Computed values

crystal, system, theory, result
gas-phase reaction Cu(acac) → Cu + acac, acac: acetylacetonato, PBE0-D3(BJ), length of the Cu-O bond to the dissociating ligand before dissociation 1.877 angstrom; sum of Wiberg-Mayer bond orders to the leaving ligand 0.59; total Bader charge of the departing ligand in the reactant complex -0.69 e; D_e (frozen fragment geometries) 387 kJ mol⁻¹
the gas-phase reaction Cu(nacnac)(OH2) → Cu(nacnac) + H2O, "nacnac: N,N'-dimethyl-2,4-pentanediiminato", PBE0-D3(BJ), length of the Cu-O bond to the dissociating ligand before dissociation 2.133 angstrom; sum of Wiberg-Mayer bond orders to the leaving ligand 0.15; relaxed force constant of the dissociating bond 37 N/m; total Bader charge of the departing ligand in the reactant complex 0.04 e; D_e (frozen fragment geometries) 43 kJ mol⁻¹
gas-phase reaction Cu(hfac) → Cu + hfac, hfac: hexafluoroacetylacetonato, PBE0-D3(BJ), length of the Cu-O bond to the dissociating ligand before dissociation 1.897 angstrom; sum of Wiberg-Mayer bond orders to the leaving ligand 0.55; total Bader charge of the departing ligand in the reactant complex -0.74 e; D_e (frozen fragment geometries) 395 kJ mol⁻¹